Simulation summary

Task: estimate the r2SCAN result for BaLu2PdO5 in Pnma.
Answer: enthalpy of formation -2.91 eV per atom

Task: estimate the PBEsol result for LiIr2SnGe2 (lithium iridium tin germanide) in P6_3/mmc, #194.
Answer: enthalpy of formation -0.38 eV per atom

Task: estimate the r2SCAN result for Co7ZnB4 in Cmmm.
Answer: enthalpy of formation -0.12 eV per atom

Task: estimate the vdW-DF3-opt2 result for NbTe3 (niobium telluride) in P2_1/m, #11.
Answer: enthalpy of formation -0.32 eV per atom

Q: What does HSE06 give for Sr4SnO6 (strontium tin oxide) in R-3c, #167?
A: The enthalpy of formation is -2.53 eV per atom.

Task: estimate the r2SCAN result for MnB4 in Pnnm.
Answer: enthalpy of formation -0.23 eV per atom

Task: estimate the r2SCAN result for CuTaMoO6 (copper tantalum molybdenum oxide) in P2_12_12, #18 (spin polarisation off).
Answer: enthalpy of formation -2.15 eV per atom

Task: estimate the r2SCAN result for ZnSb3O8 in Immm, #71.
Answer: enthalpy of formation -1.50 eV per atom